[HSE06 hybrid DFT] polar orthorhombic (Pca21) Hf0.5Zr0.5O2 with Al on 6.25% of the cation sites and compensating vacancies on 1.56% of the O sites, stress-free, one quasi-random Hf15Zr15Al2O63 cell (remark: not checked against measurements): lattice constant a = 5.252 angstrom, lattice constant b = 5.024 angstrom, unit-cell edge c = 5.059 angstrom
[DFT (PBEsol)] C-substituted Pca2₁ Hf0.5Zr0.5O2, 12.5% of cation sites, stress-free, one quasi-random Hf14Zr14C4O64 cell (remark: not checked against measurements): lattice constant a = 5.261 angstrom, lattice constant b = 5.030 angstrom, unit-cell edge c = 5.077 angstrom
[DFT (PBEsol)] (Ca, Si)-codoped AlN in the rocksalt structure (16.7% and 16.7% of cation sites, respectively), stress-free, one quasi-random Al32Ca8Si8N48 cell (remark: not checked against measurements): lattice constant a = 4.218 angstrom
[r2SCAN+rVV10] Zn/Hf co-doped zinc-blende GaN (16.7% Zn and 16.7% Hf, as fractions of cation sites), stress-free, one quasi-random Ga32Zn8Hf8N48 cell (remark: not checked against measurements): lattice constant a = 4.578 angstrom
[r2SCAN meta-GGA] Yb-substituted GaN in the zinc blende structure, with an Yb cation site fraction of 25%, stress-free, one quasi-random Ga36Yb12N48 cell (remark: not checked against measurements): lattice constant a = 4.661 angstrom
[r2SCAN meta-GGA] cubic ScAl in Pm-3m, No. 221: a = 3.372 angstrom
[r2SCAN meta-GGA] tetragonal ScCu2Si2 in I4/mmm, No. 139: a = 3.8024 angstrom, unit-cell edge length c = 10.0161 angstrom
[DFT (PBEsol)] rutile cell of 8 TiO2 formula units in which tellurium replaces 1 of the titanium atoms, stress-free, space group Cm, the ideal rutile cell's axes a ≤ b (remark: not checked against measurements): a = 4.647 angstrom, lattice parameter b = 4.647 angstrom, cell parameter along the c axis = 2.997 angstrom, volume per formula unit = 32.36 Å3, maximum deviation of the cell angles from 90° = 0.8 degrees
[DFT-LDA] Ga-substituted Al0.83Sc0.17N in the zinc blende structure, with a Ga cation site fraction of 50%, stress-free, one quasi-random Ga24Al16Sc8N48 cell: lattice constant a = 4.476 angstrom
[r2SCAN+rVV10] La-substituted AlN in the zinc blende structure, with a La cation site fraction of 4.17%, stress-free, one quasi-random Al46La2N48 cell (remark: not checked against measurements): lattice constant a = 4.415 angstrom
[r2SCAN+rVV10] La-doped layered hexagonal AlN (8.33% of cation sites, layers held flat), clamped to the wurtzite phase's (0001) plane at +1% biaxial strain, one quasi-random Al44La4N48 cell (remark: not checked against measurements): lattice constant a = 3.211 angstrom, unit-cell edge c = 4.643 angstrom
[r2SCAN+rVV10] Pca2₁ Hf0.5Zr0.5O2 with 3.12% Ba on cation sites, compensated by vacancies on 1.56% of O sites, (111) film at +2% biaxial strain, one quasi-random Zr16Hf15BaO63 cell (remark: not checked against measurements): lattice constant a = 5.318 angstrom, lattice constant b = 5.086 angstrom, unit-cell edge c = 5.121 angstrom
[DFT (PBEsol)] wurtzite ZnO with Na on 25% of the cation sites and Ga on 25% of the cation sites, stress-free, one quasi-random Zn24Na12Ga12O48 cell (remark: not checked against measurements): lattice constant a = 3.310 angstrom, unit-cell edge c = 5.259 angstrom
[DFT-LDA] Ruddlesden-Popper Sr5Ti4O13, (001) film at -0.5% biaxial strain, space group Ccce, the ideal Ruddlesden-Popper cell's axes a ≤ b (remark: not checked against measurements): a = 3.829 angstrom, lattice parameter b = 3.829 angstrom, cell parameter along the c axis = 35.646 angstrom, volume per formula unit = 261.25 Å3, average bond angle at the anions bridging octahedra = 173.8 degrees
[DFT-LDA] wurtzite AlN with Zn on 8.33% of the cation sites and O on 8.33% of the anion sites, stress-free, one quasi-random Al44Zn4N44O4 cell (remark: not checked against measurements): lattice constant a = 3.096 angstrom, unit-cell edge c = 4.962 angstrom
[DFT-LDA] (Mg, Zr)-codoped AlN in the rocksalt structure (8.33% and 8.33% of cation sites, respectively), stress-free, one quasi-random Al40Mg4Zr4N48 cell (remark: not checked against measurements): lattice constant a = 4.097 angstrom
[r2SCAN meta-GGA] Na-Al co-doped wurtzite ZnO with 4.17% Na and 4.17% Al on the cation sites, stress-free, one quasi-random Zn44Na2Al2O48 cell (remark: not checked against measurements): lattice constant a = 3.239 angstrom, unit-cell edge c = 5.214 angstrom
[DFT (PBEsol)] In-substituted GaN in the zinc blende structure, with an In cation site fraction of 16.7%, stress-free, one quasi-random Ga40In8N48 cell (remark: not checked against measurements): lattice constant a = 4.578 angstrom
[DFT (PBEsol)] w-GaN:Sc with Sc at 4.17% of cation sites, stress-free, one quasi-random Ga46Sc2N48 cell: lattice constant a = 3.196 angstrom, unit-cell edge c = 5.194 angstrom
[DFT (PBEsol)] zinc-blende Al0.67Sc0.33N doped with 6.25% Mg on the cation sublattice and compensated by 2.08% vacancies on the N sublattice, stress-free, one quasi-random Al29Sc16Mg3N47 cell (remark: not checked against measurements): lattice constant a = 4.565 angstrom
[r2SCAN+rVV10] w-BeO:Zn with Zn at 8.33% of cation sites, stress-free, one quasi-random Be44Zn4O48 cell (remark: not checked against measurements): lattice constant a = 2.735 angstrom, unit-cell edge c = 4.435 angstrom
[r2SCAN meta-GGA] Hf0.5Zr0.5O2:(Ta,N) in the polar Pca2₁ phase, 3.12% cation-site Ta and 1.56% anion-site N, stress-free, one quasi-random Zr16Hf15TaO63N cell (remark: not checked against measurements): lattice constant a = 5.266 angstrom, lattice constant b = 5.046 angstrom, unit-cell edge c = 5.078 angstrom
[DFT-LDA] Be-doped layered hexagonal Zn0.67Mg0.33O (16.7% of cation sites, layers held flat), stress-free, one quasi-random Zn24Mg16Be8O48 cell (remark: not checked against measurements): lattice constant a = 3.274 angstrom, unit-cell edge c = 4.376 angstrom
[r2SCAN meta-GGA] In-substituted Al0.67Sc0.33N in the zinc blende structure, with an In cation site fraction of 4.17%, stress-free, one quasi-random Al30Sc16In2N48 cell (remark: not checked against measurements): lattice constant a = 4.562 angstrom